- the reaction CH2C(CH)N* → CH2CN* + CH* on Al/Cu-terminated η2-CuAl(001) (axes b < c < a): RPBE//rev-vdW-DF2 (remark: the surface itself rearranges) activation barrier from the adsorbed reactant 1.40 eV
- CH3NH* splitting into CH3* and NH* on the (110) facet of D0₂₃-ZrAl3, Al-terminated: rev-vdW-DF2 (remark: this method missed its lab check) activation barrier from the adsorbed reactant 2.11 eV
- SiHCl3* → SiHCl2* + Cl* on Si-terminated C54-TiSi2(111) with preadsorbed N(CH3)2 at 3.7 nm⁻², surface cell area 1.36 nm²: RPBE//rev-vdW-DF2 (remark: the barrier may be too high, as the path starts above the reactants' lowest state; the surface itself rearranges; only an estimate, as no saddle converged; the reactant is unbound in this method, so this means little) activation barrier from the adsorbed reactant 2.42 eV
- the reaction Rh(hfac)(CO)2* → Rh(CO)2* + hfac* on Rh(111) precovered with 2.5 I per nm², 1.57 nm² cell, hfac: hexafluoroacetylacetonate: optB88-vdW//rev-vdW-DF2 (remark: the same calculation in rev-vdW-DF2 missed its lab check on clean surfaces' barriers; the barrier may be too high, as the path starts above the reactants' lowest state) activation barrier from the adsorbed reactant 1.02 eV, energy of the transition state relative to the gas-phase reactant -2.34 eV
- reaction Si2H6* → 2 SiH3* on Si-terminated CoSi2(111) precovered with 0.7 iPr-dad per nm², 1.49 nm² cell, iPr-dad: 1,4-diisopropyl-1,4-diazabutadiene: r²SCAN+rVV10//rev-vdW-DF2 (remark: the same calculation in rev-vdW-DF2 missed its lab check on clean surfaces' barriers) activation barrier from the adsorbed reactant 0.77 eV, reverse activation barrier from the separately adsorbed products 2.73 eV, energy of the transition state relative to the gas-phase reactant 0.33 eV
- elementary step HCOOH* → HCOO* + H* on PF3-covered Ir(111) with 2.9 preadsorbed PF3 per nm², surface cell area 1.03 nm²: optB88-vdW//rev-vdW-DF2 (remark: the same calculation in rev-vdW-DF2 missed its lab check on clean surfaces' barriers) activation barrier from the adsorbed reactant 0.40 eV, reverse activation barrier from the separately adsorbed products 0.97 eV, energy of the transition state less that on the clean surface, both relative to the gas -0.04 eV
- the reaction MoBr4* → MoBr3* + Br* on Mo(110) precovered with 3.6 C2H5 per nm², 1.12 nm² cell: rev-vdW-DF2 (remark: this method missed its lab check on clean surfaces' barriers; an adsorbed state may be short-lived; the saddle has no imaginary mode on a rigid slab; an earlier saddle may be higher; further bonds break past the saddle) activation barrier from the adsorbed reactant 0.28 eV
- splitting of CH3CCH2N(CH3)CH3* into N(CH3)2* and CH3CCH2* on the NiAl(100) surface with aluminum as the outermost layer: optB88-vdW//rev-vdW-DF2 (remark: the same calculation in rev-vdW-DF2 missed its lab check) activation barrier from the adsorbed reactant 0.68 eV
- Br elimination from adsorbed SiHBr3 to adsorbed SiHBr2 on Si-terminated ZrSi2(021) (lattice axes c < a < b): r²SCAN+rVV10//rev-vdW-DF2 (remark: the same calculation in rev-vdW-DF2 missed its lab check; the saddle is mainly another motion than the bond's breaking) activation barrier from the adsorbed reactant 0.19 eV, energy of the transition state relative to the gas-phase reactant -0.30 eV
- reaction HfCpCl3* → HfCl3* + (Cp)* on Hf/N-terminated HfN(100): optB88-vdW//rev-vdW-DF2 (remark: the same calculation in rev-vdW-DF2 missed its lab check; DFT didn't follow the whole path) activation barrier from the adsorbed reactant 0.73 eV, energy of the transition state relative to the gas-phase reactant -2.94 eV
- the reaction Ni(cyclo[C(CHCH3)CHCHCHCH])* → Ni* + cyclo[C(CHCH3)CHCHCHCH]* on Ni-terminated δ-Ni2Si(100) (axes b < a < c) precovered with 15.3 Si per nm², 1.05 nm² cell: rev-vdW-DF2 (remark: this method missed its lab check on clean surfaces' barriers; the saddle has no imaginary mode on a rigid slab; DFT didn't follow the whole path; the saddle is mainly another motion than the bond's breaking) activation barrier from the adsorbed reactant 0.80 eV, reverse activation barrier from the separately adsorbed products 0.74 eV
- the reaction NH3* → NH2* + H* on Ru(10-15) precovered with 2.4 Me-amd per nm², 1.69 nm² cell, Me-amd: N,N'-dimethylacetamidinate: RPBE//rev-vdW-DF2 activation barrier from the adsorbed reactant 1.31 eV, reverse activation barrier from the separately adsorbed products 1.44 eV
- the reaction Ir(acac)(CO)* → Ir(CO)* + acac* on Si-terminated IrSi(011) (axes b < a < c), acac: acetylacetonate: r²SCAN+rVV10//rev-vdW-DF2 (remark: the same calculation in rev-vdW-DF2 missed its lab check; DFT didn't follow the whole path) activation barrier from the adsorbed reactant 0.50 eV
- the reaction AlH3(N(CH3)3)* → AlH2(N(CH3)3)* + H* on Al/Ru-terminated RuAl(110): RPBE//rev-vdW-DF2 (remark: it probably has a faster way to split) activation barrier from the adsorbed reactant 0.08 eV, energy of the transition state relative to the gas-phase reactant -2.66 eV
- reaction Cu(acac)2* → Cu(acac)* + acac* on the Al-terminated θ-CuAl2(001) surface predosed with 2.7 C2H5 per nm², 1.83 nm² cell, acac: acetylacetonate: r²SCAN+rVV10//rev-vdW-DF2 (remark: the same calculation in rev-vdW-DF2 missed its lab check on clean surfaces' barriers; the surface itself rearranges; it may split as it lands; the saddle has no imaginary mode on a rigid slab; an earlier saddle may be higher) activation barrier from the adsorbed reactant 0.59 eV
- the reaction TaH2(NH3)Cp2* → TaH(NH3)Cp2* + H* on N-terminated ε-TaN(10-11): rev-vdW-DF2 (remark: this method missed its lab check; an adsorbate's ring lies on the surface, and has nearly left its metal) activation barrier from the adsorbed reactant 0.56 eV